DFT results

[PBE] CdZn2O3 [#119]: energy of formation = -1.27 eV/atom
[LDA] ordered In0.5Ga0.5S [#160]: volume = 22.8 Å³/atom
[SevenNet-0 (machine-learned potential)] TaMnCoAl [#216] (remark: without LO-TO splitting): top optical phonon = 273 cm-1
[PBE] Cd4SnS3Te2 [I4mm]: density of states within about 0.2 eV of the Fermi level = 0.164 states/eV per atom